Calculated properties

NbV3Ru2 (space group Cmmm) was studied in r²SCAN, where its number of electrons in occupied 4d states per Nb atom equals 4.5, its band center ε_4d − E_F of occupied Nb states equals -2.38 eV, its number of electrons in occupied 3d states per V atom equals 3.8, its band center ε_3d − E_F of occupied V states equals -2.33 eV, its number of electrons in occupied 4d states per Ru atom equals 7.3 and its band center ε_4d − E_F of occupied Ru states equals -3.38 eV. Within r2SCAN+rVV10, Sr2InS4 (space group P-1) is found to have a number of electrons in occupied 5s states per In atom of 0.9, an indium 5s band centre (filled states only, valence band top at zero) of -6.66 eV, a number of electrons in occupied 5p states per In atom of 1.6, a number of electrons in occupied 3p states per S atom of 5.0 and a sulfur 3p band centre (filled states only, valence band top at zero) of -2.14 eV. Within r²SCAN, Ti4RhPd3 (space group P4/mmm) is found to have a number of electrons in occupied 3d states per Ti atom of 2.8, a band center ε_3d − E_F of occupied Ti states of -1.95 eV, a number of electrons in occupied 4d states per Rh atom of 8.3, a band center ε_4d − E_F of occupied Rh states of -3.35 eV, a number of electrons in occupied 4d states per Pd atom of 9.2 and a band center ε_4d − E_F of occupied Pd states of -3.86 eV. Within r²SCAN, HfNb2Pd5Pt4 (space group I4/mmm) is found to have a number of electrons in occupied 5d states per Hf atom of 2.9, a band center ε_5d − E_F of occupied Hf states of -3.46 eV, a number of electrons in occupied 4d states per Nb atom of 4.0, a band center ε_4d − E_F of occupied Nb states of -3.24 eV, a number of electrons in occupied 4d states per Pd atom of 9.2 and a band center ε_4d − E_F of occupied Pd states of -3.36 eV. Within r²SCAN, RuPdZnSn (space group Pmmm) is found to have a number of electrons in occupied 5s states per Sn atom of 1.3, a band center ε_5s − E_F of occupied Sn states of -9.03 eV, a number of electrons in occupied 5p states per Sn atom of 2.8 and a band center ε_5p − E_F of occupied Sn states of -4.71 eV. Rh3Ga (space group Imm2) was studied in r²SCAN, where its number of electrons in occupied 4d states per Rh atom equals 8.2, its band center ε_4d − E_F of occupied Rh states equals -2.95 eV, its number of electrons in occupied 4s states per Ga atom equals 1.1, its band center ε_4s − E_F of occupied Ga states equals -7.68 eV, its number of electrons in occupied 4p states per Ga atom equals 2.1 and its band center ε_4p − E_F of occupied Ga states equals -4.30 eV. Pb7V4O8F18 (space group P2_1/c) was studied in r²SCAN, where its number of electrons in occupied 6s states per Pb atom equals 1.9, its lead 6s band centre (filled states only, valence band top at zero) equals -4.55 eV, its number of electrons in occupied 6p states per Pb atom equals 0.7, its lead 6p band centre (filled states only, valence band top at zero) equals -3.46 eV, its number of electrons in occupied 3d states per V atom equals 2.8 and its vanadium 3d band centre (filled states only, valence band top at zero) equals -3.48 eV. Rb3K3CdBr8 (space group R-3m) was studied in r2SCAN+rVV10, where its number of electrons in occupied 4p states per Br atom equals 5.8 and its bromine 4p band centre (filled states only, valence band top at zero) equals -0.65 eV. Rb3Ce3MgSe8 (space group R-3m) was studied in r2SCAN+rVV10, where its number of electrons in occupied 4p states per Rb atom equals 6.0, its band center ε_4p − E_F of occupied Rb states equals -11.11 eV, its number of electrons in occupied 5d states per Ce atom equals 2.0, its number of electrons in occupied 4f states per Ce atom equals 1.0, its band center ε_4f − E_F of occupied Ce states equals -0.99 eV and its number of electrons in occupied 4p states per Se atom equals 4.8. KBa2AcF8 (space group I-4m2) was studied in r²SCAN, where its number of electrons in occupied 5f states per Ac atom equals 0.4, its actinium 5f band centre (filled states only, valence band top at zero) equals -0.73 eV, its number of electrons in occupied 2p states per F atom equals 5.7 and its fluorine 2p band centre (filled states only, valence band top at zero) equals -0.66 eV. Within r²SCAN, RhPtZn (space group Pm) is found to have a number of electrons in occupied 4d states per Rh atom of 8.4, a band center ε_4d − E_F of occupied Rh states of -2.46 eV, a number of electrons in occupied 5d states per Pt atom of 9.1, a band center ε_5d − E_F of occupied Pt states of -3.45 eV, a number of electrons in occupied 3d states per Zn atom of 10 and a band center ε_3d − E_F of occupied Zn states of -7.11 eV. Within r2SCAN+U, FePO4 (space group Cmcm) is found to have a number of electrons in occupied 3d states per Fe atom of 5.6, an iron 3d band centre (filled states only, valence band top at zero) of -6.03 eV, a number of electrons in occupied 3p states per P atom of 1.0, a phosphorus 3p band centre (filled states only, valence band top at zero) of -5.30 eV, a number of electrons in occupied 2p states per O atom of 5.1 and an oxygen 2p band centre (filled states only, valence band top at zero) of -3.11 eV. CaNiCuSi2 (space group I-4m2) was studied in r²SCAN, where its number of electrons in occupied 3d states per Ni atom equals 8.9, its band center ε_3d − E_F of occupied Ni states equals -2.10 eV, its number of electrons in occupied 3d states per Cu atom equals 9.7, its band center ε_3d − E_F of occupied Cu states equals -3.85 eV, its number of electrons in occupied 3p states per Si atom equals 3.4 and its band center ε_3p − E_F of occupied Si states equals -3.29 eV. MnCoPt2 (space group P4/mmm) was studied in r²SCAN, where its number of electrons in occupied 3d states per Mn atom equals 5.5, its band center ε_3d − E_F of occupied Mn states equals -2.85 eV, its number of electrons in occupied 3d states per Co atom equals 7.6, its band center ε_3d − E_F of occupied Co states equals -2.69 eV, its number of electrons in occupied 5d states per Pt atom equals 9.1 and its band center ε_5d − E_F of occupied Pt states equals -3.66 eV. Within r²SCAN, BaPt6Al12 (space group R-3m) is found to have a number of electrons in occupied 5p states per Ba atom of 5.9, a band center ε_5p − E_F of occupied Ba states of -14.17 eV, a number of electrons in occupied 5d states per Pt atom of 9.0, a band center ε_5d − E_F of occupied Pt states of -4.84 eV, a number of electrons in occupied 3p states per Al atom of 2.2 and a band center ε_3p − E_F of occupied Al states of -4.37 eV. LaIn2SnTe4 (space group P2/m) was studied in r2SCAN+rVV10, where its number of electrons in occupied 5s states per Sn atom equals 1.9, its band center ε_5s − E_F of occupied Sn states equals -6.12 eV, its number of electrons in occupied 5p states per Sn atom equals 1.9, its number of electrons in occupied 5s states per Te atom equals 1.7, its band center ε_5s − E_F of occupied Te states equals -11.12 eV and its number of electrons in occupied 5p states per Te atom equals 4.3. Zr3Rh4Zn (space group R-3m) was studied in r²SCAN, where its number of electrons in occupied 4d states per Zr atom equals 2.9, its band center ε_4d − E_F of occupied Zr states equals -3.31 eV, its number of electrons in occupied 4d states per Rh atom equals 8.4, its band center ε_4d − E_F of occupied Rh states equals -3.23 eV, its number of electrons in occupied 3d states per Zn atom equals 10 and its band center ε_3d − E_F of occupied Zn states equals -7.45 eV. Within r2SCAN+rVV10, RbKGeSeS2 (space group C2/m) is found to have a number of electrons in occupied 4p states per Ge atom of 2.2, a number of electrons in occupied 4p states per Se atom of 4.8, a selenium 4p band centre (filled states only, valence band top at zero) of -1.01 eV, a number of electrons in occupied 3p states per S atom of 4.8 and a sulfur 3p band centre (filled states only, valence band top at zero) of -1.89 eV. Within r²SCAN, Mn2AsP (space group Pmma) is found to have a number of electrons in occupied 3d states per Mn atom of 5.6, a band center ε_3d − E_F of occupied Mn states of -3.40 eV, a number of electrons in occupied 4s states per As atom of 1.7, a band center ε_4s − E_F of occupied As states of -11.75 eV, a number of electrons in occupied 4p states per As atom of 3.9 and a band center ε_4p − E_F of occupied As states of -3.92 eV. BaBi2S4 (space group Cmcm) was studied in r2SCAN+rVV10, where its number of electrons in occupied 5p states per Ba atom equals 6.0, its barium 5p band centre (filled states only, valence band top at zero) equals -12.22 eV, its number of electrons in occupied 6s states per Bi atom equals 2.0, its bismuth 6s band centre (filled states only, valence band top at zero) equals -9.91 eV, its number of electrons in occupied 6p states per Bi atom equals 2.1 and its number of electrons in occupied 3p states per S atom equals 4.9. Within r²SCAN, Cr2RuRh (space group Cm) is found to have a number of electrons in occupied 3d states per Cr atom of 4.9, a band center ε_3d − E_F of occupied Cr states of -2.25 eV, a number of electrons in occupied 4d states per Ru atom of 7.3, a band center ε_4d − E_F of occupied Ru states of -2.76 eV, a number of electrons in occupied 4d states per Rh atom of 8.2 and a band center ε_4d − E_F of occupied Rh states of -3.26 eV. V2CS (space group R-3m) was studied in r²SCAN, where its number of electrons in occupied 3d states per V atom equals 3.8, its band center ε_3d − E_F of occupied V states equals -2.96 eV, its number of electrons in occupied 2p states per C atom equals 3.4, its band center ε_2p − E_F of occupied C states equals -4.52 eV, its number of electrons in occupied 3p states per S atom equals 4.7 and its band center ε_3p − E_F of occupied S states equals -4.91 eV. NaTl3In2Cl6 (space group C2/m) was studied in r2SCAN+rVV10, where its number of electrons in occupied 3p states per Cl atom equals 5.5 and its chlorine 3p band centre (filled states only, valence band top at zero) equals -2.87 eV. RbKTe2 (space group P-62m) was studied in r2SCAN+rVV10, where its number of electrons in occupied 5p states per Te atom equals 4.8 and its tellurium 5p band centre (filled states only, valence band top at zero) equals -1.55 eV. Within r²SCAN, Y2ReB6 (space group Pbam) is found to have a number of electrons in occupied 4d states per Y atom of 2.0, a band center ε_4d − E_F of occupied Y states of -3.35 eV, a number of electrons in occupied 5d states per Re atom of 5.7, a band center ε_5d − E_F of occupied Re states of -2.46 eV, a number of electrons in occupied 2p states per B atom of 2.5 and a band center ε_2p − E_F of occupied B states of -3.80 eV. Within r2SCAN+rVV10, stannite Cu2CdSiTe4 (space group I-42m) is found to have a number of electrons in occupied 3d states per Cu atom of 9.8, a copper 3d band centre (filled states only, valence band top at zero) of -2.32 eV, a number of electrons in occupied 4d states per Cd atom of 10, a cadmium 4d band centre (filled states only, valence band top at zero) of -9.11 eV, a number of electrons in occupied 3p states per Si atom of 2.5 and a number of electrons in occupied 5s states per Te atom of 1.8. Pd6Cu2In (space group C2/m) was studied in r²SCAN, where its number of electrons in occupied 5p states per In atom equals 2.1 and its band center ε_5p − E_F of occupied In states equals -3.75 eV. V3Ir2Ga3 (space group P-62m) was studied in r²SCAN, where its number of electrons in occupied 3d states per V atom equals 3.9, its band center ε_3d − E_F of occupied V states equals -1.97 eV, its number of electrons in occupied 5d states per Ir atom equals 7.9, its band center ε_5d − E_F of occupied Ir states equals -3.56 eV, its number of electrons in occupied 4s states per Ga atom equals 1.1 and its band center ε_4s − E_F of occupied Ga states equals -6.79 eV. C12H12Br3N2Sb (space group P-1) was studied in r2SCAN+rVV10, where its number of electrons in occupied 5s states per Sb atom equals 1.9, its antimony 5s band centre (filled states only, valence band top at zero) equals -7.39 eV, its number of electrons in occupied 5p states per Sb atom equals 1.8, its antimony 5p band centre (filled states only, valence band top at zero) equals -3.62 eV, its number of electrons in occupied 4p states per Br atom equals 5.4 and its bromine 4p band centre (filled states only, valence band top at zero) equals -1.85 eV. Within r2SCAN+rVV10, TlNdTe2 (space group R-3m) is found to have a number of electrons in occupied 6s states per Tl atom of 1.9, a thallium 6s band centre (filled states only, valence band top at zero) of -5.27 eV, a number of electrons in occupied 6p states per Tl atom of 1.0, a number of electrons in occupied 5d states per Nd atom of 1.9, a number of electrons in occupied 5s states per Te atom of 1.7 and a tellurium 5s band centre (filled states only, valence band top at zero) of -11.05 eV. Within r2SCAN+rVV10, C15H13BrO5S (space group P-1) is found to have a number of electrons in occupied 3p states per S atom of 1.4, a sulfur 3p band centre (filled states only, valence band top at zero) of -7.53 eV, a number of electrons in occupied 4p states per Br atom of 5.0 and a bromine 4p band centre (filled states only, valence band top at zero) of -2.28 eV. MgMnRh2C (space group P4/mmm) was studied in r²SCAN, where its number of electrons in occupied 3d states per Mn atom equals 5.6, its band center ε_3d − E_F of occupied Mn states equals -2.91 eV, its number of electrons in occupied 4d states per Rh atom equals 8.2, its band center ε_4d − E_F of occupied Rh states equals -3.04 eV, its number of electrons in occupied 2p states per C atom equals 3.3 and its band center ε_2p − E_F of occupied C states equals -5.63 eV.